- H-covered (0001) surface of InN, reaction H2O(g) + H* → OH* + H2(g) (exchange with a surface group; the molecule's H atom bonds to the surface group's H atom, and the rest of the molecule stays on the surface) at a surface In atom, 0.75 ML H coverage, 1.30 nm² surface cell: RPBE//r2SCAN+rVV10 (remark: not checked against measurements) E_ads before reaction (negative = bound) -0.56 eV, energy of the separated products relative to the separated reactants -0.28 eV, reaction energy ΔE, separated reactants → adsorbed products (before desorption) -0.20 eV, energy cost of desorbing the gaseous product from the surface -0.08 eV
- Ge(110) with every top Ge atom bearing a single H, etch step Br2(g) → Br (held as an anion, near the surface but with no covalent bond to it) + Br (on the site's own Ge and its neighbour Ge), with the surface's Ge-Ge parted (the first reaction of Br2 near the Ge-Ge back bond of (*Ge)(*GeH)2GeBr), 1.36 nm² supercell: HSE06-D3(BJ)//r2SCAN+rVV10 with a ωB97M-V cluster correction (remark: not checked against measurements) E_ads before reaction (negative = bound) -0.30 eV, reaction energy ΔEr from the isolated reactants to the product 0.59 eV